Simulation summary

Task: estimate the r²SCAN result for the InGaNAs(010) surface [Cm, No. 8] (5.5 Å thin film).
Answer: calculated band gap 0.68 eV

Task: estimate the HSE result for a (010)-oriented film of TiVO4 (approximately 8 Å in thickness, {100}-oriented in the parent tetragonal frame, selenium in place of the outermost oxygen) (remark: doubtful).
Answer: calculated band gap 1.68 eV

Q: What does HSE give for the Fe2PtNi4(010) surface [Cm, No. 8] (3.9 Å thin film)?
A: The calculated band gap is 0.00 eV.

Task: estimate the HSE result for the LaPd2SbP(100) surface [P4/nmm, No. 129] (4.5 Å thin film).
Answer: calculated band gap 0.00 eV

Q: What does HSE give for Ba3SrCa4Sn4 [Pm, No. 6]?
A: The calculated band gap is 0.64 eV.

Q: What does HSE12s give for Ca4Ir2Rh2AlGa [C2, No. 5]?
A: The calculated band gap is 0.00 eV.

Q: What does B1WC give for PtTeS4 [P-1]?
A: The calculated band gap is 1.02 eV.

Q: What does HSE give for NbRu6Al5 [Immm, No. 71]?
A: The calculated band gap is 0.00 eV.

Task: estimate the HSE result for the BaCu2Al(10-10) surface [R-3m, No. 166] (12.3 Å thin film).
Answer: calculated band gap 0.00 eV

Q: What does GGA-PBEsol give for the KTlCl4(001) surface [I41/a, No. 88] (11.3 Å thin film)?
A: The calculated band gap is 2.50 eV.

Q: What does rVV10 give for a 2D sheet of Fe2Ga2S5 [P-3m1, No. 164] (1L) (remark: not the ground state)?
A: The calculated band gap is 0.00 eV.

Task: estimate the HSE result for Ti3Ru [Cmcm].
Answer: calculated band gap 0.00 eV

Task: estimate the HSE result for Sr2OTe [Cmcm].
Answer: calculated band gap 2.29 eV

Q: What does HSE give for the W2Co3Ni3(10-10) surface [R32, No. 155] (9.7 Å thin film)?
A: The calculated band gap is 0.00 eV.

Q: What does HSEsol give for the CaRhBi(110) surface [Pnma, No. 62] (7.9 Å thin film)?
A: The calculated band gap is 0.00 eV.

Q: What does r2SCAN+rVV10 give for Ru2Al3 [I4/mmm]?
A: The calculated band gap is 0.00 eV.

Q: What does HSE give for the BaLa3(110) surface [P4/mmm, No. 123] (10.5 Å thin film)?
A: The calculated band gap is 0.00 eV.

Q: What does HSE give for V4SiSe8 [F-43m, No. 216]?
A: The calculated band gap is 0.00 eV.

Task: estimate the WC result for the Ni3Al(100) surface [Pmmn, No. 59] (8.1 Å thin film).
Answer: calculated band gap 0.00 eV
When bulk Ni3Al (Cu3Au type, Pm-3m) is measured, the band gap is 0 eV (a metal, no gap).

Task: estimate the GGA-PBEsol result for the Mg2ZnO3(100) surface [Cmc21, No. 36] (9.8 Å thin film).
Answer: calculated band gap 2.46 eV

Task: estimate the HSE result for the Heusler Rh2CuSn(110) surface [Fm-3m, No. 225] (8.7 Å thin film).
Answer: calculated band gap 0.00 eV

Task: estimate the GGA-PBEsol result for the NiZnAl4(110) surface [I41/amd, No. 141] (10.2 Å thin film).
Answer: calculated band gap 0.00 eV

Q: What does sX-LDA give for PbSn2ZnSe4 [P1, No. 1]?
A: The calculated band gap is 0.73 eV.

Task: estimate the BLYP result for the tetragonal CsSrCl3(100) surface (15.5 Å thin film).
Answer: calculated band gap 4.61 eV